Computed values

r²SCAN+rVV10 gives W_5 on clean monoclinic WO3(001) (most favorable adsorption geometry found, cluster unreacted with the surface) (remark: this method missed its lab check; may include a change of the surface itself; includes a change of depth between the clusters; rests on an intact structure that is metastable against reacting with the surface) an E_frag (3 + 2 atoms, fragments adsorbed) of 0.80 eV.

HSE06 hybrid DFT gives the barium-niobium pair (Ba_Hf–Nb_Hf) in baddeleyite-type HfO2 (ground-state configuration in each charge state) (remark: the pair may not be bound; not checked against measurements) a relaxation volume at charge -3, Fermi level at the top of the valence band of 21.6 Å3 and a relaxation volume (charge state -3, electron reservoir at the CBM) of 21.4 Å3.

LAK on r²SCAN geometries predicts that an In atom (bonded to 5 O; 2.94 Å from the defect) at an O vacancy holding two H (charge +2; as one H on metal and a hydroxyl; the missing O was bonded to 1 In, 1 Ga and 1 Zn; nearest metals Zn at 1.9 Å, Ga at 2.1 Å, In at 2.9 Å, Ga at 3.3 Å and Ga at 3.3 Å) in amorphous In-Ga-Zn oxide (In:Ga:Zn = 1:2:1) (remark: such values missed their lab check, which had only other elements; a learned potential made the glass) has a C_Q(¹¹⁵In) of 156 MHz.

transition-state theory with Eckart tunneling on r²SCAN-D4//ωB97X-D3(BJ) predicts that the abstraction SiH(CH3)3(g) + CF3(g) → SiH(CH2)(CH3)2(g) + CHF3(g) has a log10(k_∞/cm³ molecule⁻¹ s⁻¹) at 100 °C of -16.1, a log10(k_∞/cm³ molecule⁻¹ s⁻¹) at 200 °C of -15.8, a log10(k_∞/cm³ molecule⁻¹ s⁻¹) at 300 °C of -15.4 and a log10(k_∞/cm³ molecule⁻¹ s⁻¹) at 400 °C of -15.2.

HSE06 hybrid DFT predicts that Sc on Si's site next to vanadium (V, which isn't a vacancy) on Si's site in 4H-SiC (P63mc) (4H polytype, charge +1, spin 1/2, on the quasi-cubic site of Si and the quasi-cubic site of Si, about C1 symmetry, nucleus: V with 4 C at 1.83 to 1.93 Å, part of the defect, 5.13 Å from the atom with the most spin) (remark: not checked against measurements) has a vanadium-51 quadrupolar coupling C_Q of 3.82 MHz and an EFG asymmetry parameter η of 0.36.

harmonic transition-state theory on optB88-vdW//rev-vdW-DF2 predicts that the reaction CCCHC(O)CO* → CCCHCO* + CO* on Rh(100) (remark: the same calculation in rev-vdW-DF2 missed its lab check on barriers) has a log10 k_fwd (s⁻¹) at 200 °C of 10.8, a log10 k_fwd (s⁻¹) at 300 °C of 11.3, a log10 k_fwd (s⁻¹) at 400 °C of 11.6 and a log10(k_rev/s⁻¹) at 300 °C, per site at unit coverages of 1.1.

harmonic transition-state theory on r²SCAN+rVV10//rev-vdW-DF2 gives the elementary step (CH3)3CNH2* ⟶ CH3C(CH2)(CH3)NH2* + H* on a Ru(0001) surface precovered with 1,5-cyclooctadiene at 1.3 nm⁻² (1.59 nm² cell, cod: 1,5-cyclooctadiene) (remark: the same calculation in rev-vdW-DF2 missed its lab check on clean surfaces' barriers; may be too fast, as any rise to the separated fragments isn't counted) a log10 k_fwd (s⁻¹) at 200 °C of 6.5, a log10 k_fwd (s⁻¹) at 300 °C of 7.6 and a log10 k_fwd (s⁻¹) at 400 °C of 8.3.

HSE06-D3(BJ)//r²SCAN+rVV10 gives the reaction Ga(CH3)3(g) → Ga(CH3)2* + CH3* (dissociative adsorption) at the two atoms of one dimer (bare Ge and bare Ge) on otherwise chlorine-terminated Ge(001) 2x1 surface (in-plane supercell area 2.56 nm²) (remark: not checked against measurements) an energy change on going from the separated reactants to the product of -2.66 eV.

RPBE//r²SCAN+rVV10 predicts that the reaction N(surface) + O2(g) → 2 O(surface) + 1/2 N2(g) on initially bare cubic TaN(100) after substitution of 7.8 N per nm², each by 2 O (0.77 nm² slab cell) (remark: not checked against measurements; a rebuilt layer, which a real surface needn't reach; r2SCAN+rVV10's magnetism here may be an artefact; the slab may be too thin; the starting surface has a lower form) has an average reaction energy from zero to this coverage of -6.43 eV.

r2SCAN meta-GGA predicts that an O atom (bonded to 1 In and 3 Zn; 3.37 Å from the defect) at interstitial H (charge +1; as a hydroxyl; nearest metals Zn at 2.5 Å, In at 2.6 Å, In at 2.6 Å, In at 2.7 Å and In at 3.1 Å) in indium zinc oxide (amorphous, 1 In per 1 Zn) (remark: not checked against measurements; a learned potential made the glass; includes a lasting rearrangement of the glass; without the cell's charged background, about 0.2 eV higher per unit of positive charge; with the core hole its sign may differ) has an initial-state O 1s core-level shift (CLS) from the mean O binding energy in the defect-free film of 0.11 eV and an O 1s binding energy shift in the initial-state approximation, relative to the same atom without the defect of -0.09 eV.

r²SCAN with a full core hole gives an O atom (neighbours Ga at 1.85 Å (which has 5 O), In at 2.16 Å (6 O), In at 2.23 Å (6 O)) in amorphous oxide with a metal composition of In:Ga:Zn = 3:2:1 (defect-free, melt-quenched sample 3, broadened by 1 eV, energy scale aligned to the experimental peak of ZnO) (remark: such values missed their lab check; a learned potential made the glass) a location of the 5th of 5 maxima in the O K-edge absorption cross-section of 545.6 eV.

LAK on r²SCAN geometries gives an O atom (bonded to 3 In; 2.97 Å from the defect) at interstitial H (charge -1; as H on metal; nearest metals In at 1.9 Å, In at 1.9 Å, In at 2.4 Å, In at 3.1 Å and In at 3.2 Å) in indium gallium oxide (amorphous, 3 In per 1 Ga) (remark: such values missed their lab check; a learned potential made the glass; usually not the lowest form at this charge) a C_Q(¹⁷O) of 4.42 MHz.

LAK on r²SCAN geometries predicts that an O atom (bonded to 2 Ga and 1 Zn at 1.85 to 1.94 Å) in amorphous oxide with a metal composition of In:Ga:Zn = 1:3:2 (pristine structure from quench run 6) (remark: such values missed their lab check; a learned potential made the glass; the sign means little, as η is near 1) has a C_Q(¹⁷O) of 5.43 MHz.

LC-ωPBE-D3(BJ)/SMD//B3LYP-D4 gives the cleavage of the Si–O bond in the Ti silicate model cluster SiF3-OTi(OH)3 by aqueous HF (3 added explicit waters, c(etchant) = 1 mol/L, along the associative path) (remark: this method missed its lab check; includes the metal's uptake of water; the metal may hold too few waters; forms with a further bridge, which can be much lower, were left out) a G_rel of the 3rd intermediate (adduct, T = 25 °C, zero at isolated reactants) of -16.4 kJ mol⁻¹, a Gibbs free energy change from the separated reactants to the fourth intermediate (an adduct) at 25 °C of -9.6 kJ mol⁻¹, a G_rel of the 5th TS (Si-O bond scission, T = 25 °C, referenced to separated reactants) of 15.8 kJ mol⁻¹ and a Gibbs free energy change from the separated reactants to the product complex at 25 °C of -6.1 kJ mol⁻¹.

r2SCAN meta-GGA predicts that an O atom (bonded to 1 In, 1 Ga and 1 Zn; 2.82 Å from the defect) at an O vacancy with one H 4.8 Å away (charge -1; as H on metal; the missing O was bonded to 1 In and 2 Zn; the metals nearest to the vacant site are In at 1.4 Å, Zn at 2.0 Å, Zn at 2.5 Å, Zn at 3.1 Å and Zn at 3.3 Å) in amorphous oxide with a metal composition of In:Ga:Zn = 1:1:2 (remark: not checked against measurements; a learned potential made the glass; metals trap two of the electrons, and in HSE06 such forms are almost never as stable as charge +1; without the cell's charged background, about 0.2 eV higher per unit of positive charge; with the core hole its sign may differ) has an initial-state O 1s core-level shift (CLS) from the mean O binding energy in the defect-free film of -0.35 eV and an O 1s binding energy shift in the initial-state approximation, relative to the same atom without the defect of -0.50 eV.

PBEsol + non-self-consistent spin-orbit coupling on rescaled r²SCAN geometries gives an unsupported (110) film with a thickness of 0.63 nm, made of Al2Pt (No. 225) (3-monolayer film, J ∥ [1-10], 300 K) (remark: not checked against measurements) a G_ball/W of 4.75 G₀/nm, a ballistic Landauer conductance per cross-sectional area G/A of 0.589 ×10¹⁵ S/m², a ballistic conductance per area normalized to the bulk value of 0.687 and a σ/σ_bulk in the constant relaxation time approximation with τ = τ_bulk of 0.437.

BEEF-vdW on rev-vdW-DF2 geometries gives an ordered monolayer of the phosphonic acid C8H19O3P (R-PO(OH)2 → RPO3H* + ½ H2, R = octyl) on clean Al(111) (molecules packed at 4.84 per nm², 1 to a cell) (remark: not checked against measurements; a thicker slab binds a little more weakly) a monolayer formation energy per molecule from the uncoated substrate and the vapor (negative values favorable) of -2.50 eV.

r²SCAN ΔSCF on r²SCAN+rVV10 geometries gives a surface O atom (bonded to 2 Al, and to Sb of the adsorbate; accepting an H bond from O; 0.1 Å above the adsorbate-free surface's top heavy atom) beside the adsorbed product of the step O-H* + Sb(NMe2)3 → O-Sb(NMe2)2* + HNMe2 on hydroxylated α-Al2O3(0001), with 15.3 bridging OH per nm² (coverage 0.73 per nm²) (remark: its lab check passed, but had no case like this; the product may have lower forms) an initial-state contribution to the O 1s core-level shift relative to the substrate peak of 0.47 eV.

PW6B95-D3(BJ)//ωB97X-D3(BJ) predicts that the precursor complex in the gas-phase ligand metathesis of ZrF4 with SiH(CH3)3 giving ZrHF3 and SiF(CH3)3 (spin multiplicity 1) (remark: not checked against measurements) has an enthalpy at 298 K with respect to the infinitely separated reactants of -31.3 kJ mol⁻¹.

LAK on r²SCAN geometries gives a Ga atom (bonded to 5 O; 3.34 Å from the defect) at an O vacancy holding one H (charge +1; as H on metal; the missing O was bonded to 3 Ga; nearest metals Ga at 1.9 Å, Ga at 2.1 Å, Ga at 2.4 Å, Ga at 3.4 Å and Ga at 3.6 Å) in indium gallium oxide (amorphous, 1 In per 5 Ga) (remark: such values missed their lab check; a learned potential made the glass; includes a lasting rearrangement of the glass) a ⁷¹Ga QCC (C_Q) of 3.5 MHz.

ωB97M-V/C-PCM//B3LYP-D4 gives the splitting of the Ge-Ge bond by HF under aqueous conditions in the Ge(GeH3)(OH)2-GeH3 cluster representing germanium (extra explicit H2O: 2, etchant: 1 mol/L, pathway: direct, no adduct) (remark: this method missed its lab check; in ωB97M-V/SMD it lies below a neighboring minimum, so is no barrier from that side) a ΔG of TS2 vs. separated reactants (H transfer, 25 °C) of 132.6 kJ mol⁻¹.

HSE06 on r²SCAN geometries gives an O atom (bonded to 1 In and 2 Ga; 3.50 Å from the defect) at interstitial H (charge +1; as a hydroxyl; nearest metals Ga at 2.4 Å, In at 2.6 Å, In at 2.7 Å, In at 2.9 Å and Ga at 3.1 Å) in indium gallium oxide (amorphous, 1 In per 2 Ga) (remark: such values missed their lab check; a learned potential made the glass) a C_Q(¹⁷O) of 4.07 MHz.

r2SCAN meta-GGA predicts that AsB (No. 216) (under [211] uniaxial tensile stress) has a transverse strain ε_⊥ orthogonal to [01-1] and the load under an applied tensile strain of 15% of -1.2 %, a transverse strain ε_⊥ orthogonal to [01-1] and the load under an applied tensile strain of 16.2% of -1.2 %, a transverse strain ε_⊥ orthogonal to [01-1] and the load under an applied tensile strain of 17.5% of -1.3 %, a transverse strain ε_⊥ orthogonal to [01-1] and the load under an applied tensile strain of 18.1% of -1.3 %, a transverse strain ε_⊥ orthogonal to [01-1] and the load under an applied tensile strain of 18.8% of -1.3 % and a transverse strain ε_⊥ orthogonal to [01-1] and the load under an applied tensile strain of 20% of -1.2 %.

RPBE predicts that As lattice diffusion in face-centred cubic Ir (remark: the same calculation in r2SCAN missed its lab check) has a relative energy of substitutional As, referenced to the most stable As state there of 0.00 eV and an energy of the As–vacancy complex on Ir sites above the most stable As configuration there of 1.01 eV.